First-principles data

With TM, we obtain for a Bi_Ge center in orthorhombic Ta3GeN (Cmcm) (substitution level 1/6) (remark: doubtful: it includes the strain energy of another functional's geometry) a substitution energy of 3.08 eV.

With PET-OMat-S (machine-learned potential), we obtain for a V_W× center (site 4 of 4) in monoclinic Mo7W5 (P2/m) (molybdenum-rich, 24 atoms/cell) a formation energy of 3.14 eV.

With PET-OMat-S (machine-learned potential), we obtain for a Si_As center in rhombohedral Sc8CAs3S3 (R-3m) (substitution level 1/6) a substitution energy of 1.49 eV.

With vdW-DF3-opt1, we obtain for the (110) surface of MgZrIrAl (F-43m) (11.3 Å film) (remark: doubtful: it includes the strain energy of another functional's geometry) a surface energy of 1.76 J/m².